Calculated properties

Calculations on lanthanum indate (LaInO3) (P6_3cm, #185) with r²SCAN shifted to the HSE06 gap yield a real part of the refractive index at 589 nm with the electric field perpendicular to c of 2.04 and a c-axis refractive index at 589 nm of 2.02.
Calculations on RhPd5Pt6 (Immm, #71) with DFT-r2SCAN yield a Fermi-level DOS including spin-orbit effects of 1.50 per eV per atom.